crystal; space group; functional; remark; result
TaRu3; P-6m2, hexagonal; r2SCAN; -; volume 15 Å^3/atom
Ag3In; C2/m, monoclinic; r2SCAN; -; "real part ε1 of the complex permittivity for 633 nm light -18; imaginary part of the relative permittivity at 633 nm 14"
RbNp(AsO4)2; R-3, rhombohedral; r2SCAN; -; ab-plane effective electron mass 5.6 m_e
V2CuSn; P4/mmm, tetragonal; r2SCAN; -; "magnitude of the Cu quadrupole coupling constant 26.5 MHz; position of the highest-frequency peak in the copper NQR spectrum 13.3 MHz; EFG Vzz (Sn) -11.0 ×10²¹ V/m²; asymmetry parameter η of the Sn EFG tensor 0.00"
MnGe2Cl6; C2/m, monoclinic; r2SCAN+U+rVV10; -; magnetic moment 0.0 μB/atom
La2Zn3InAl4; P-4m2; r2SCAN; -; volume 21 Å^3/atom
Tl2Hg2ZrCl6; C2/m, monoclinic; r2SCAN+rVV10; -; "energy above hull (E_hull) 101 meV atom⁻¹; atomisation energy per atom 3.21 eV atom⁻¹; crystallographic density Dx 5.68 g/cm^3; ΔHf (incl. SOC) -1.344 eV atom⁻¹"
Li2PuAsN; I4/mcm, tetragonal; r2SCAN; -; Pu-site μ_spin magnitude (incl. SOC) 3.55 Bohr magnetons
Eu(OH)At; Pnma, orthorhombic; r2SCAN; -; formation energy from the elements -1.9 eV atom⁻¹
La4MnSi3O13; P63, hexagonal; r2SCAN+U; -; "⟨q_Bader⟩(La) 2.22 e; ⟨q_Bader⟩(Mn) 1.59 e; ⟨q_Bader⟩(Si) 3.30 e; ⟨q_Bader⟩(O) -1.57 e"
NdUBr6; Amm2, orthorhombic; r2SCAN+rVV10; 4f levels left out; computed smallest direct band-gap energy Eg,dir 0.63 eV
Ti2Cr4Ge3C3; C2/c, monoclinic; r2SCAN; -; computed electronic band gap 0.0 eV
MnCr3P6Te2O24; P1, triclinic; r2SCAN+U; -; "valence band effective density of states Nv at 300 K 9.4e+20 per cm³; separation of the two highest valence bands in the VBM spin channel 0.00 eV; absolute energy difference between the majority- and minority-spin VBMs 0.39 eV"
ZnCm2TiO6; P21/c, monoclinic; r2SCAN; -; "n(Ti 3d) per atom summed over filled states 1.9; mean energy of the filled titanium 3d states measured from the valence band edge -3.44 eV; n(O 2p) per atom summed over filled states 4.9; mean energy of the filled oxygen 2p states measured from the valence band edge -2.58 eV"
CdMnO2Cl; P21/m, monoclinic; r2SCAN+U shifted to the HSE06 gap; -; "photon energy at which the direct absorption coefficient reaches 1 μm⁻¹ 3.21 eV; computed blueshift of the absorption onset from the bandgap 0.02 eV; photon energy at which the direct absorption coefficient reaches 10 μm⁻¹ 3.70 eV; direct contribution to the absorption coefficient at 589 nm 0.00 per μm; maximum theoretical PV efficiency for a 0.5-micrometer-thick absorber (direct absorption only) 2.3 %"
CuMn2S4; Fd-3m; r2SCAN; metallic, and in good metals electrons carry most of the heat; "B/G 2.76; longitudinal sound velocity 5.60 km s⁻¹; transverse speed of sound 2.77 km s⁻¹; average speed of sound 3.11 km s⁻¹; T_Debye 358 K; minimum lattice thermal conductivity κ_min 0.93 W/(m K)"